Crystal & Case & Method & Remark & A$_{iso}$(⁷⁵As) [MHz] & ⁷⁵As anisotropic HFCC (A∥ − A$_{iso}$)/2 [MHz] \\
\hline
gallium monoarsenide & Mg$_{\mathrm{Ga}}$–H$_{\mathrm{i}}$, charge -1, spin 1/2, about Cs symmetry, nucleus: As with 4 Ga at 2.44 to 2.46 Å, 5.73 Å from the atom with the most spin & r2SCAN on HSE06 geometries & this charge is never the stable one; not fully relaxed; the isotropic part lacks core polarization; in a test radical the isotropic part was over 25% off the all-electron value & 216 & 16.3 \\